First-principles data

DD-RSH-CAM gives Mg2CdHgSe4 [No. 6] (+1.5% equibiaxial strain in (100), other strain components zero) a calculated direct band gap of 2.266 eV.

HSE gives ordered Mg0.75Zn0.25O [No. 156] (-1% [0001] uniaxial strain) a calculated direct band gap of 3.774 eV.

r²SCAN gives Cs2HgSe [No. 225] a volume per atom of 40.3 Å³ per atom.

HSE predicts that ZnMnSn [No. 129] (lattice parameters set to MgMnSn values) has a N(E) within ~0.2 eV of E_F of 0.343 states/eV per atom, a spin polarization around the Fermi energy of -6.99 % and a maximum spin magnetic moment on a single atom of 4.450 μB.

MACE-MPA-0 (machine-learned potential) predicts that NbRu2Cu [No. 123] (remark: doubtful: it relaxed to a cell whose proportions differ from the given one's by over 8%) has a lowest optical phonon frequency at Γ (imaginary shown as negative) of 110.1 cm-1.

AM05 gives Sc3RhNi2 [No. 123] a N(E) within ~0.2 eV of E_F of 0.594 states/eV per atom.

PET-OMAD-S (machine-learned potential) predicts that RuRh3Pt4 [No. 123] (remark: without LO-TO splitting) has a highest-frequency Γ mode without LO–TO splitting of 202 cm-1.

GGA-PBEsol predicts that SrRhGe3 [No. 107] has a single-crystal elastic constant C33 of 151.8 GPa, a single-crystal elastic constant C44 of 40.61 GPa, a free-carrier plasma energy averaged over all directions of 4.179 eV, an intraband plasma energy for polarisation parallel to the basal plane of 3.913 eV, a c-axis unscreened plasma energy of 4.665 eV and an orientationally averaged ρλ figure of merit of 18.31 10⁻¹⁶ Ω m².